DFT results

With DFT (PBEsol), we obtain for chalcopyrite BCuS$_{2}$ (under biaxial strain of +0.5% in the (001) plane) (remark: doubtful) a mean in-plane stress σ$_{∥}$ (positive = tensile) of 0.780 GPa.
Calculations on trigonal GeSeSn$_{2}$Te$_{2}$ [P$\bar{3}$m1, trigonal] (+1.6% equibiaxial strain in (0001), other strain components zero) with DFT (PBE) yield a mean in-plane stress σ$_{∥}$ (positive = tensile) of 1.411 GPa.
Calculations on CuPt-ordered In2SbAs [R3m] (+2.4% biaxial strain in the (0001) plane, other dimensions held) with DFT (PBEsol) yield a mean in-plane stress σ$_{∥}$ (positive = tensile) of 2.438 GPa.
Calculations on tetragonal HfO$_{9}$Sr$_{3}$Ti$_{2}$ [P4/mmm, tetragonal] (under biaxial strain of +2.25% in the (001) plane) with DFT (PBE) yield a mean in-plane stress σ$_{∥}$ (positive = tensile) of 7.238 GPa.
Calculations on AuAgTe4 [P2/c] (-4.5% biaxial strain in the (100) plane) with r2SCAN meta-GGA yield a mean in-plane stress σ$_{∥}$ (positive = tensile) of -3.353 GPa.
Calculations on tetragonal AlGaN$_{2}$ [P4/mmm, tetragonal] (under biaxial strain of +0.8% in the (001) plane) with WC (remark: doubtful) yield a mean in-plane stress σ$_{∥}$ (positive = tensile) of 3.121 GPa.
With r2SCAN meta-GGA, we obtain for rhombohedral K$_{2}$NbO$_{6}$Ta [R3m, rhombohedral] (under biaxial strain of -4.5% in the (11$\bar{2}$0) plane) a mean in-plane stress σ$_{∥}$ (positive = tensile) of -19.38 GPa.
With DFT (PBE), we obtain for trigonal Bi$_{2}$Mg$_{2}$Yb [P$\bar{3}$m1, trigonal] (under biaxial strain of +2.4% in the (0001) plane) a mean in-plane stress σ$_{∥}$ (positive = tensile) of 1.775 GPa.
With DFT (PBE), we obtain for BaSrHf2O6 [P4/mmm] (+1% biaxial strain in the (001) plane) a mean in-plane stress σ$_{∥}$ (positive = tensile) of 3.503 GPa.
Calculations on rhombohedral Cd$_{2}$O$_{6}$SnTi [R3, rhombohedral] (under biaxial strain of +2% in the (0001) plane) with r2SCAN meta-GGA yield a mean in-plane stress σ$_{∥}$ (positive = tensile) of 6.397 GPa.
Calculations on tetragonal HfO$_{6}$RuSr$_{2}$ [P4/mcc, tetragonal] (under biaxial strain of -1.2% in the (001) plane) with DFT (PBE) yield a mean in-plane stress σ$_{∥}$ (positive = tensile) of -3.906 GPa.
With DFT (PBE), we obtain for Sr2PtTeO6 [I4/m] (+1.5% biaxial strain in the (100) plane, other dimensions held) a mean in-plane stress σ$_{∥}$ (positive = tensile) of 4.523 GPa.